Calculated properties

[r2SCAN] Ru substituting for Al at the Σ5 (310)[001] symmetric tilt grain boundary in RhAl with the CsCl structure, on the Al site under the strongest compression, 1 solute/0.84 nm² (remark: not checked against measurements; a lower, rearranged form isn't counted): solute segregation energy, referenced to a substitutional site in bulk RhAl (negative values favour segregation) = -0.01 eV